First-principles data

Q: What does r²SCAN+U+rVV10 give for tetragonal WOI3 in P4_2/mnm?
A: The rms vibrational amplitude of tungsten in the c direction at 298 K is 0.063 Å, the rms vibrational amplitude of tungsten in a direction perpendicular to c at 298 K is 0.112 Å, the rms vibrational amplitude of oxygen in the c direction at 298 K is 0.064 Å, the rms vibrational amplitude of oxygen in a direction perpendicular to c at 298 K is 0.123 Å, the rms vibrational amplitude of iodine in the c direction at 298 K is 0.114 Å and the rms vibrational amplitude of iodine in a direction perpendicular to c at 298 K is 0.129 Å.

Q: What does HSE06+SOC give for n-type carriers in monoclinic TeSe2 in C2?
A: The Seebeck coefficient S at T = 900 K and doping concentration 1e+18 cm⁻³ is -561 μV/K, the Seebeck coefficient S at T = 900 K and doping concentration 1e+19 cm⁻³ is -384 μV/K, the Seebeck coefficient S at T = 900 K and doping concentration 1e+20 cm⁻³ is -226 μV/K and the Seebeck coefficient S at T = 900 K and doping concentration 1e+21 cm⁻³ is -132 μV/K.